Calculated properties

1. KVS2 [C2/c]: r2SCAN+rVV10 shifted to the HSE06 gap long-wavelength limit of the optical refractive index n∞ 2.37, high-frequency dielectric constant 5.60, refractive index at a wavelength of 589 nm 3.08, static electronic birefringence 0.822, refractive-index anisotropy at 589 nm 1.731, photon energy hν at the 1 per micron onset of direct absorption 1.96 eV
2. Er(OH)2Br [P21/m]: r2SCAN+rVV10 shifted to the HSE06 gap long-wavelength limit of the optical refractive index n∞ 1.89, high-frequency dielectric constant 3.56, refractive index at a wavelength of 589 nm 1.92, static electronic birefringence 0.093, refractive-index anisotropy at 589 nm 0.098, V-number 43
3. LiPaSnS4 [Imma]: r2SCAN+rVV10 shifted to the HSE06 gap long-wavelength limit of the optical refractive index n∞ 2.61, high-frequency dielectric constant 6.84, refractive index at a wavelength of 589 nm 2.98, static electronic birefringence 0.206, refractive-index anisotropy at 589 nm 0.446, photon energy hν at the 1 per micron onset of direct absorption 1.80 eV
4. BaBi2B4O10 [P21/c]: r2SCAN shifted to the HSE06 gap long-wavelength limit of the optical refractive index n∞ 1.96, high-frequency dielectric constant 3.83, refractive index at a wavelength of 589 nm 2.00, static electronic birefringence 0.041, refractive-index anisotropy at 589 nm 0.046, V-number 34
5. Ba2(TeO2)(TeO3) [Pm]: r2SCAN shifted to the HSE06 gap long-wavelength limit of the optical refractive index n∞ 2.00, high-frequency dielectric constant 4.00, refractive index at a wavelength of 589 nm 2.08, static electronic birefringence 0.098, refractive-index anisotropy at 589 nm 0.121, photon energy hν at the 1 per micron onset of direct absorption 2.68 eV
6. Na5VO5 [Pbcm]: r2SCAN shifted to the HSE06 gap long-wavelength limit of the optical refractive index n∞ 1.73, high-frequency dielectric constant 2.99, refractive index at a wavelength of 589 nm 1.78, static electronic birefringence 0.017, refractive-index anisotropy at 589 nm 0.022, V-number 20
7. AgAuF7 [Pnma]: r2SCAN shifted to the HSE06 gap long-wavelength limit of the optical refractive index n∞ 1.96, high-frequency dielectric constant 3.83, refractive index at a wavelength of 589 nm 2.18, static electronic birefringence 0.414, refractive-index anisotropy at 589 nm 0.768, V-number 2.8
8. Ba2NpSe2S2 [I4/mmm]: r2SCAN+rVV10 shifted to the HSE06 gap long-wavelength limit of the optical refractive index n∞ 2.42, high-frequency dielectric constant 5.84, refractive index at a wavelength of 589 nm 2.71, static electronic birefringence 0.048, refractive-index anisotropy at 589 nm 0.105, photon energy hν at the 1 per micron onset of direct absorption 2.29 eV
9. HgMnCl6 [R-3m]: r2SCAN+U+rVV10 shifted to the HSE06 gap long-wavelength limit of the optical refractive index n∞ 1.92, high-frequency dielectric constant 3.70, refractive index at a wavelength of 589 nm 2.52, static electronic birefringence 0.031, refractive-index anisotropy at 589 nm 0.560, photon energy hν at the 1 per micron onset of direct absorption 2.00 eV
10. CuCoCl3 [C2/m]: r2SCAN+U+rVV10 shifted to the HSE06 gap long-wavelength limit of the optical refractive index n∞ 1.90, high-frequency dielectric constant 3.62, refractive index at a wavelength of 589 nm 2.00, static electronic birefringence 0.128, refractive-index anisotropy at 589 nm 0.195, V-number 8.6
11. BaBiMgF7 [P21/c]: r2SCAN shifted to the HSE06 gap long-wavelength limit of the optical refractive index n∞ 1.61, high-frequency dielectric constant 2.59, refractive index at a wavelength of 589 nm 1.63, static electronic birefringence 0.021, refractive-index anisotropy at 589 nm 0.022, V-number 54
12. Na2PuBr6 [Pnnm]: r2SCAN+rVV10 shifted to the HSE06 gap long-wavelength limit of the optical refractive index n∞ 1.87, high-frequency dielectric constant 3.49, refractive index at a wavelength of 589 nm 1.99, static electronic birefringence 0.057, refractive-index anisotropy at 589 nm 0.133, photon energy hν at the 1 per micron onset of direct absorption 2.20 eV
13. Hg3S2I2 [Imma]: r2SCAN+rVV10 shifted to the HSE06 gap long-wavelength limit of the optical refractive index n∞ 2.45, high-frequency dielectric constant 6.01, refractive index at a wavelength of 589 nm 2.64, static electronic birefringence 0.032, refractive-index anisotropy at 589 nm 0.040, photon energy hν at the 1 per micron onset of direct absorption 2.68 eV
14. LiCrHfS4 [Imma]: r2SCAN shifted to the HSE06 gap long-wavelength limit of the optical refractive index n∞ 2.65, high-frequency dielectric constant 7.02, refractive index at a wavelength of 589 nm 3.00, static electronic birefringence 0.048, refractive-index anisotropy at 589 nm 0.158, photon energy hν at the 1 per micron onset of direct absorption 2.22 eV
15. LiAgO2 [P42/mmc]: r2SCAN shifted to the HSE06 gap long-wavelength limit of the optical refractive index n∞ 2.41, high-frequency dielectric constant 5.83, refractive index at a wavelength of 589 nm 2.62, static electronic birefringence 0.087, refractive-index anisotropy at 589 nm 0.116, photon energy hν at the 1 per micron onset of direct absorption 3.11 eV
16. Ba4GdSbO8 [Cmmm]: r2SCAN shifted to the HSE06 gap long-wavelength limit of the optical refractive index n∞ 1.92, high-frequency dielectric constant 3.68, refractive index at a wavelength of 589 nm 1.95, static electronic birefringence 0.039, refractive-index anisotropy at 589 nm 0.041, V-number 41
17. KNaTeO4 [P21/m]: r2SCAN shifted to the HSE06 gap long-wavelength limit of the optical refractive index n∞ 1.62, high-frequency dielectric constant 2.64, refractive index at a wavelength of 589 nm 1.65, static electronic birefringence 0.043, refractive-index anisotropy at 589 nm 0.043, V-number 33
18. Li3PaTi4O12 [Im-3]: r2SCAN shifted to the HSE06 gap long-wavelength limit of the optical refractive index n∞ 2.35, high-frequency dielectric constant 5.53, refractive index at a wavelength of 589 nm 2.46, V-number 16, photon energy hν at the 1 per micron onset of direct absorption 3.52 eV, calculated absorption onset relative to the band gap 0.41 eV
19. Ba2MnIrO6 [Fm-3m]: r2SCAN+U shifted to the HSE06 gap long-wavelength limit of the optical refractive index n∞ 2.73, high-frequency dielectric constant 7.48, refractive index at a wavelength of 589 nm 2.85, photon energy hν at the 1 per micron onset of direct absorption 0.91 eV, calculated absorption onset relative to the band gap 0.09 eV, photon energy hν at the 10 per micron onset of direct absorption 2.48 eV
20. La6ReO12 [R-3]: r2SCAN shifted to the HSE06 gap long-wavelength limit of the optical refractive index n∞ 2.09, high-frequency dielectric constant 4.36, refractive index at a wavelength of 589 nm 2.12, static electronic birefringence 0.050, refractive-index anisotropy at 589 nm 0.043, photon energy hν at the 1 per micron onset of direct absorption 1.68 eV
21. ZrSnSe4 [Imm2]: r2SCAN+rVV10 shifted to the HSE06 gap long-wavelength limit of the optical refractive index n∞ 3.18, high-frequency dielectric constant 10.1, refractive index at a wavelength of 589 nm 3.59, static electronic birefringence 0.432, refractive-index anisotropy at 589 nm 1.062, photon energy hν at the 1 per micron onset of direct absorption 1.44 eV
22. Rb2TeF7 [C2/c]: r2SCAN shifted to the HSE06 gap long-wavelength limit of the optical refractive index n∞ 1.59, high-frequency dielectric constant 2.52, refractive index at a wavelength of 589 nm 1.46, static electronic birefringence 0.036, refractive-index anisotropy at 589 nm 0.146, photon energy hν at the 1 per micron onset of direct absorption 1.70 eV
23. CaPbGa4O8 [Imm2]: r2SCAN shifted to the HSE06 gap long-wavelength limit of the optical refractive index n∞ 1.90, high-frequency dielectric constant 3.62, refractive index at a wavelength of 589 nm 1.95, static electronic birefringence 0.026, refractive-index anisotropy at 589 nm 0.030, V-number 28
24. MgZrV2O6 [P1]: r2SCAN+U shifted to the HSE06 gap long-wavelength limit of the optical refractive index n∞ 2.12, high-frequency dielectric constant 4.48, refractive index at a wavelength of 589 nm 2.20, static electronic birefringence 0.076, refractive-index anisotropy at 589 nm 0.088, V-number 13
25. MgNiCo5O12 [P1]: r2SCAN+U+rVV10 shifted to the HSE06 gap long-wavelength limit of the optical refractive index n∞ 2.68, high-frequency dielectric constant 7.17, refractive index at a wavelength of 589 nm 3.01, static electronic birefringence 0.547, refractive-index anisotropy at 589 nm 0.725, photon energy hν at the 1 per micron onset of direct absorption 2.63 eV
26. C14H11ClO2 [P-1]: r2SCAN+rVV10 shifted to the HSE06 gap long-wavelength limit of the optical refractive index n∞ 1.85, high-frequency dielectric constant 3.42, refractive index at a wavelength of 589 nm 1.93, static electronic birefringence 0.434, refractive-index anisotropy at 589 nm 0.539, V-number 13
27. PaTiBr6 [C2/m]: r2SCAN+U+rVV10 shifted to the HSE06 gap long-wavelength limit of the optical refractive index n∞ 1.97, high-frequency dielectric constant 3.88, refractive index at a wavelength of 589 nm 2.06, static electronic birefringence 0.135, refractive-index anisotropy at 589 nm 0.208, photon energy hν at the 1 per micron onset of direct absorption 2.81 eV
28. CsK2AlF6 [P21/c]: r2SCAN shifted to the HSE06 gap long-wavelength limit of the optical refractive index n∞ 1.42, high-frequency dielectric constant 2.00, refractive index at a wavelength of 589 nm 1.42, static electronic birefringence 0.005, refractive-index anisotropy at 589 nm 0.005, V-number 110
29. NiGeTaO6 [P42nm]: r2SCAN+U shifted to the HSE06 gap long-wavelength limit of the optical refractive index n∞ 2.60, high-frequency dielectric constant 6.76, refractive index at a wavelength of 589 nm 3.04, static electronic birefringence 0.266, refractive-index anisotropy at 589 nm 0.754, photon energy hν at the 1 per micron onset of direct absorption 1.74 eV
30. Cs3AlTi2O7 [C2/c]: r2SCAN shifted to the HSE06 gap long-wavelength limit of the optical refractive index n∞ 1.72, high-frequency dielectric constant 2.96, refractive index at a wavelength of 589 nm 1.75, static electronic birefringence 0.065, refractive-index anisotropy at 589 nm 0.070, V-number 40
31. Sr3Fe3SbSi2O14 [P321]: r2SCAN+U shifted to the HSE06 gap long-wavelength limit of the optical refractive index n∞ 1.81, high-frequency dielectric constant 3.27, refractive index at a wavelength of 589 nm 1.85, static electronic birefringence 0.038, refractive-index anisotropy at 589 nm 0.042, V-number 31
32. Ca2OsO6 [P42/mnm]: r2SCAN shifted to the HSE06 gap long-wavelength limit of the optical refractive index n∞ 2.46, high-frequency dielectric constant 6.03, refractive index at a wavelength of 589 nm 2.85, static electronic birefringence 0.060, refractive-index anisotropy at 589 nm 0.178, photon energy hν at the 1 per micron onset of direct absorption 2.32 eV